Crystal & Space group & System & Method & Remark & Result \\
\hline
lithium niobate-type TiFeO3 & - & - & PBEsol & doubtful & density of states within about 0.2 eV of the Fermi energy 0.399 states/eV per atom; spin polarization ratio near the Fermi energy -99.99 % \\
TaNb3CO3 & R3m & - & PBE & - & density of states within about 0.2 eV of the Fermi energy 0.440 states/eV per atom \\
intermetallic NbW2Mo3 & Cmm2 & under biaxial strain of +3% in the (010) plane & r2SCAN & - & distance from Mo to its farthest first-shell neighbor 3.272 Å; strain along the (010) plane normal -2.678 % \\
HfZrCN & P-6m2 & under biaxial strain of -1% in the (0001) plane & PBEsol & - & total DOS at the Fermi energy 0.252 states/eV per atom \\
InAl3 & P63/mmc & - & PBE & - & density 4.173 g/cm3; average nearest-neighbor distance 2.887 Å; lattice constant a 5.918 Å; c-axis length 5.135 Å; mean distance between the aluminum site and the 12 closest atoms 3.017 Å \\
intermetallic NiCu3Al3 & Cm & [010] axis strained uniaxially by -1.5% & LDA & - & density of states within about 0.2 eV of the Fermi energy 0.243 states/eV per atom \\
barium calcium fluoride BaCa2F6 & P-3m1 & P3m1 configuration, 17% heteroatomic pairs & PBE & doubtful: it includes the strain energy of another functional's geometry & E_form -3.8 eV atom⁻¹ \\
BeY2As2Te & P-6m2 & - & PBEsol & - & mean atomic volume 29 Å^3/atom \\
nickel silicide Ni2Si & Fm-3m & - & PBEsol & - & density of states within about 0.2 eV of the Fermi energy 0.683 states/eV per atom; average Fermi velocity 4.427 10⁵ m/s \\
ordered Sn0.2Si0.8C & R3m & - & GFN1-xTB (tight binding) & - & conduction-band effective mass 0.66 m_0 \\
Hg3ZnSe2TeS & Pm & - & MACE-MPA-0 (machine-learned potential) & - & mean atomic volume 30 Å^3/atom \\
molybdenum vanadium nitride MoVN2 & P-6m2 & - & PBE & - & density of states within about 0.2 eV of the Fermi energy 0.418 states/eV per atom; average Fermi velocity 3.576 10⁵ m/s \\